RbCaVI5Cl in P1; PET-OMat-S (machine-learned potential); formation energy from the elements -1.33 eV/atom
Ba$_8$SbAs$_3$H$_4$ in I4mm; PBEsol; formation energy from the elements -0.91 eV/atom
Pb$_3$SSe$_2$ in P-3m1; LAK (remark: doubtful: it includes the strain energy of another functional's geometry); formation energy from the elements -0.69 eV/atom
RbCrCl3 in C2/c; r2SCAN (remark: not the ground state); formation energy from the elements -1.78 eV/atom